## gaseous AsH(NEt2)2, name: bis(diethylamino)arsine
ωB97M-V//ωB97X-D3(BJ) results
remark: not checked against measurements
vertical ionization energy: 7.63 eV
adiabatic IE: 7.12 eV